SiH2Cl2 adsorbed on fluorinated MgO(111), with 13.1 bridging F per nm², coverage 1.09 per nm², intact by r2SCAN+rVV10 => net Bader charge of the adsorbate 0.02 e, shift in the local vacuum level above the surface upon adsorption -0.12 eV
BH3 adsorbed on Ir(211) precovered with 14.6 F per nm², 1.09 nm² cell by rev-vdW-DF2 (remark: the layer rearranges into a higher form than its reference, and a lower one may exist; the layer has a lower arrangement that the search missed) => net Bader charge of the adsorbate 0.41 e, Δφ on adsorption -0.34 eV, highest adsorbate normal-mode frequency (harmonic approximation) 2575 1/cm
Rh(CF3C(O)CC(CF3)O)(CO)2 adsorbed on Rh(100) by rev-vdW-DF2 => net Bader charge of the adsorbate -1.30 e, adsorption-induced work function change at a coverage of one adsorbate per 1.82 nm² 0.41 eV, highest adsorbate normal-mode frequency (harmonic approximation) 2003 1/cm
MoF6 adsorbed on the Cl-precovered (6.5 nm⁻²), Si-terminated (112) surface of tetragonal MoSi2, A = 1.24 nm² by rev-vdW-DF2 (remark: the surface itself rearranges; the layer rearranges into a higher form than its reference, and a lower one may exist; may include a further rebuilding of the surface) => net Bader charge of the adsorbate -0.96 e, Δφ on adsorption 0.29 eV, highest adsorbate normal-mode frequency (harmonic approximation) 687 1/cm
EtOH adsorbed on fluorinated monoclinic ZrO2(001), with 7.5 bridging F per nm², non-dissociative adsorption, θ = 0.93 nm⁻² by r2SCAN+rVV10 => net Bader charge of the adsorbate 0.07 e, shift in the local vacuum level above the surface upon adsorption -0.69 eV
SiH4 adsorbed on a silicon-terminated NbSi2(10-12) slab precovered with 5.2 iodine atoms per nm², A = 1.53 nm² by rev-vdW-DF2 (remark: the layer rearranges into a higher form than its reference, and a lower one may exist) => net Bader charge of the adsorbate -0.62 e, Δφ on adsorption 0.11 eV, highest adsorbate normal-mode frequency (harmonic approximation) 2168 1/cm
GaN(10-10) with one NH2 on each top Ga and one H on each top N, with adsorbed ZrCl4, non-dissociative adsorption, θ = 1.01 nm⁻² by r2SCAN+rVV10 => net Bader charge of the adsorbate -0.17 e, shift in the local vacuum level above the surface upon adsorption 1.96 eV
Cu(CH3) adsorbate on Al/Cu-terminated θ-phase CuAl2(101) by rev-vdW-DF2 => net Bader charge of the adsorbate -1.39 e, adsorption-induced work function change at a coverage of one adsorbate per 1.41 nm² -0.21 eV, highest adsorbate normal-mode frequency (harmonic approximation) 3016 1/cm
SiHCl3/C54-TiSi2(111) (Si termination, I precoverage 5.9 nm⁻²), A = 1.36 nm² by rev-vdW-DF2 (remark: the layer has a lower arrangement that the search missed) => net Bader charge of the adsorbate -0.04 e, Δφ on adsorption 0.03 eV, highest adsorbate normal-mode frequency (harmonic approximation) 2232 1/cm
AlH3(N(CH3)3) adsorbed on Al/Co-terminated CoAl(110) precovered with 14.3 Al per nm², 0.91 nm² cell by rev-vdW-DF2 => net Bader charge of the adsorbate -1.21 e, Δφ on adsorption -1.51 eV, highest adsorbate normal-mode frequency (harmonic approximation) 3047 1/cm
Ta(NMe2)5 adsorbed on fluorinated rutile SnO2(110), with 4.7 terminal F and 4.7 bridging F per nm², non-dissociative adsorption, θ = 0.78 nm⁻² by r2SCAN+rVV10 (remark: the gap nearly closes, so it's sensitive to the cell and method) => net Bader charge of the adsorbate 0.98 e, shift in the local vacuum level above the surface upon adsorption -4.10 eV, size of the Hirshfeld-partitioned spin moment on the adsorbed species 0.98 μ_B
SiH3 adsorbed on a silicon-terminated Mo3Si(110) slab precovered with 8.9 chlorine atoms per nm², A = 1.35 nm² by rev-vdW-DF2 (remark: the layer rearranges into a higher form than its reference, and a lower one may exist) => net Bader charge of the adsorbate 0.23 e, Δφ on adsorption -0.27 eV, highest adsorbate normal-mode frequency (harmonic approximation) 2199 1/cm
COOH* on N(CH3)2-precovered Mo(110), 4.5 N(CH3)2 nm⁻², A = 1.12 nm² by rev-vdW-DF2 (remark: the layer rearranges into a higher form than its reference, and a lower one may exist) => net Bader charge of the adsorbate -0.96 e, Δφ on adsorption 0.14 eV, highest adsorbate normal-mode frequency (harmonic approximation) 3576 1/cm
adsorbed SiH2CH3 on the mixed Ni/Si-terminated (111) surface of NiSi with an ethylcyclopentadienyl (EtCp) precoverage of 1.9 per nm², A = 1.54 nm² by rev-vdW-DF2 => net Bader charge of the adsorbate 0.00 e, Δφ on adsorption 0.07 eV, highest adsorbate normal-mode frequency (harmonic approximation) 3017 1/cm
CoH(PF3)4 adsorbate on the Co/Si-terminated CoSi(100) slab with a pre-existing Si adlayer of 14.1 atoms nm⁻², A = 1.56 nm² by rev-vdW-DF2 => net Bader charge of the adsorbate -0.18 e, Δφ on adsorption 0.04 eV, highest adsorbate normal-mode frequency (harmonic approximation) 1775 1/cm
(CH3)2NNH2* on PF3-precovered Ru(0001), 2.9 PF3 nm⁻², A = 1.02 nm² by rev-vdW-DF2 => net Bader charge of the adsorbate 0.28 e, Δφ on adsorption -1.05 eV, highest adsorbate normal-mode frequency (harmonic approximation) 3377 1/cm